Within r2SCAN, tetragonal CuCaSi3 (I4mm, tetragonal) (using the CaPtSi3 cell parameters) is found to have a mean nearest-neighbour distance of 2.561 Å and a mean distance between the copper site and the 5 closest atoms of 2.414 Å.